{"compound": "ScPdAuAg", "space_group": "I-4m2", "method": "PBEsol", "c13 [GPa]": 118.1, "c33 [GPa]": 213.2, "c44 [GPa]": 74.74, "ν_H": 0.327, "aggregate compressional wave velocity V_P [km/s]": 4.391, "polycrystalline shear wave velocity [km/s]": 2.228}
{"compound": "rhombohedral Mg2TeCl2", "space_group": "#166", "method": "rVV10", "c13 [GPa]": 12.35, "c33 [GPa]": 33.26, "c44 [GPa]": 9.56, "ν_H": 0.263}
{"compound": "hexagonal Al3CoTi2", "space_group": "#194", "method": "PBEsol", "c13 [GPa]": 80.95, "c33 [GPa]": 269.7, "c44 [GPa]": 108.2, "largest local magnetic moment (spin contribution) [μB]": 0.525, "ν_H": 0.209}
{"compound": "tetragonal Al3AgFe2", "space_group": "#123", "method": "PBEsol", "c13 [GPa]": 117.9, "c33 [GPa]": 166.1, "c44 [GPa]": 89.92, "largest local magnetic moment (spin contribution) [μB]": 0.421, "ν_H": 0.289, "aggregate compressional wave velocity V_P [km/s]": 6.207}